DFT results

r2SCAN predicts that the RuSnTe(100) surface [P2_1/c, #14] (terminated by Sn over Ru, from the bulk band edges) has an EA of 4.16 eV.

r2SCAN+rVV10 with HSE06 band edges predicts that Y on Cd's site in CdIn2GeAs4 [I-42m] (in the growth that favours it most) has a defect formation energy of the +1 charge state for EF at the valence band edge of 1.30 eV and a defect formation energy of the 0 charge state for EF at the valence band edge of 1.76 eV.

r2SCAN with HSE06 band edges predicts that N on S's site in Ca2P2S6 [P21/c] (site 4e at 0.08 0.19 0.93) has a free-to-bound emission linewidth at 300 K (electron capture in charge state 0) of 0.56 eV.

r2SCAN with HSE06 band edges gives a Sc monovacancy (VSc) in WScN3 [R3c, #161] (remark: further charges may be stable) a zero-phonon energy for hole capture at a centre of charge +2 of 1.57 eV, a relaxation energy for hole capture in charge state +2 of 0.72 eV, an Eem (radiative h⁺ capture, initial charge +2) of 0.85 eV and a full width at half maximum of the emission band at 300 K for hole capture at charge +2 of 0.64 eV.

r2SCAN+rVV10 with HSE06 band edges gives a Li-for-Zn substitution (LiZn) in ordered ZnTe0.25Se0.75 [P-43m, #215] (remark: further charges may be stable) a (0/-) thermodynamic transition level above the valence band edge of 0.22 eV and a (0/-) thermodynamic transition level below the conduction band edge of 1.91 eV.

r2SCAN gives the dilute limit of Rh doping in molybdenum mononitride [P6_3/mmc, #194] (remark: it replaces Mo) a ΔH_sol at saturation of 2.25 eV and a solute relaxation volume of 0.9 Å³ per solute atom.

r2SCAN gives the Ni–Sn exchange defect in Sn4Ni3 [C2/m, #12] (charge: 0) an antisite pair formation energy (nearby sites) of 2.02 eV.

r2SCAN with HSE06 band edges predicts that a F interstitial (F(i)) in ordered Ba0.25Sr0.75F2 [Pm-3m, #221] has a number of unpaired electrons in the 0 charge state of 1 and a number of unpaired electrons in the -1 charge state of 0.00.

r2SCAN+rVV10 gives tin(II) sulfide [P4/nmm, #129] an E_exfol of 21.5 meV/Å², an energy cost per atom of exfoliating a layer of 88 meV per atom and an exfoliation energy relative to a lower-energy bulk stacking of 29.6 meV/Å².

HSE06 gives C on Al's site next to Hf on Al's site in alpha-Al2O3 [R-3c] a spin magnetic moment in the +2 charge state of 0 μ_B.

r2SCAN+U predicts that delafossite silver ferrite [R-3m, #166] has an energy above the ground-state hull of 0.0 meV per atom and a mass density of 6.51 g/cm³. Experiment gives it a density of 6.39 g/cm³ (delafossite, single crystal, Berman balance in toluene).

r2SCAN gives the potassium neodymium tungstate(110) surface [C2/m, #12] (terminated by O over O and KNdO2, from the bulk band edges) (remark: 4f levels left out) an EA of 2.38 eV.